diamond cubic Si (Fd3̄m), Au_Si–Naᵢ complex, charge -1, spin 1/2, about C1 symmetry, nucleus: Au with 4 Si at 2.33 to 2.50 Å and 1 Na at 2.57 Å, part of the defect, 2.5 Å from the atom with the most spin by HSE06 → site spin magnetisation (Voronoi-cell integration) 0.188 electrons, PAW-sphere p spin population of the atom 0.064 electrons, d-orbital spin population in the atom's PAW sphere 0.066 electrons
CrSi2 (P6222), C40 structure, in tension along [2-1-10], other stresses relaxed by r2SCAN → transverse strain perpendicular to the loading direction and to [0001] at 1% tensile strain -0.1 %, transverse strain perpendicular to the loading direction and to [0001] at 2.5% tensile strain -0.2 %, transverse strain perpendicular to the loading direction and to [0001] at 5% tensile strain -0.3 %, transverse strain perpendicular to the loading direction and to [0001] at 7.5% tensile strain -0.4 %, transverse strain perpendicular to the loading direction and to [0001] at 10% tensile strain -0.4 %, transverse strain perpendicular to the loading direction and to [0001] at 12.5% tensile strain -0.4 %
H interstitial (H_i) near the interface, nitrided SiO₂ on 4H-SiC polar faces, 0.3 Å inside amorphous SiO₂ from interface 2 between nitrided SiO₂ and the (0001̄) C face of 4H-SiC, coordinated by 1 N (q = +1) or 1 C (q = -1) by TASK (remark: one site in one model; includes a wider rearrangement of the stack; its rebonding leaves an atom further out short of a bond; the same calculation in HSE06 missed its lab check) → thermodynamic transition level ε(+1/-1) relative to the 4H-SiC valence band maximum 1.01 eV
one phosphorus atom adsorbed on a 1T-phase ZrS₂ monolayer by transition-state theory on HSE06//r2SCAN+rVV10 with r2SCAN+rVV10's prefactor (remark: the same calculation in r2SCAN+rVV10 missed its lab check on barriers) → jump rate per path along the easiest diffusion direction at 25 °C 1.1e+06 s⁻¹, jump rate per path along the easiest diffusion direction at 100 °C 1.9e+07 s⁻¹, jump rate per path along the easiest diffusion direction at 250 °C 5.2e+08 s⁻¹, jump rate per path along the easiest diffusion direction at 400 °C 3.2e+09 s⁻¹
diamond-cubic Ge, Rh_Ge defect, lowest-energy configuration for each charge state by HSE06 → minimum principal component of the elastic dipole tensor for q = 0 (positive = expansive) -5.2 eV, median of the three elastic dipole tensor eigenvalues for the defect with charge 0 (positive when the crystal tends to expand) -4.1 eV, largest principal value of the elastic dipole tensor in charge state 0 (positive for lattice expansion) 3.4 eV
amorphous phase of In-Ga-Zn-O with 5:1:6 cation stoichiometry, O atom (bonded to 2 In and 1 Zn at 1.91 to 2.12 Å), defect-free, melt-quenched sample 7 by r2SCAN (remark: such values missed their lab check; a learned potential made the glass) → ¹⁷O quadrupolar coupling constant C_Q 5.31 MHz, electric-field-gradient (EFG) asymmetry η 0.22
SiMe3(NHSiMe3) adsorbed on bare TiN(111), ending in Ti, coverage 0.68 per nm², reacted: split into Si2C6H13N (on Ti) and 6 × H (on Ti), 6 C-H bonds opened by r2SCAN+rVV10 (remark: this method missed its lab check; the slab's magnetism is unchecked; the slab's magnetism is probably much exaggerated; other products may be lower) → E_ads for reactive adsorption from the gas phase (negative if exothermic) -7.01 eV
bare RuAl(110), ordered monolayer of the alkyne C8H6 (R-C≡CH → RCC* + ½ H2, R = phenyl), 3.19 molecules per nm², 2 per cell by r2SCAN+rVV10 on rev-vdW-DF2 geometries (remark: this kind of calculation missed its lab check; r2SCAN+rVV10's magnetism here may be an artefact; such changes were mostly too negative) → work function shift relative to the uncoated surface -1.10 eV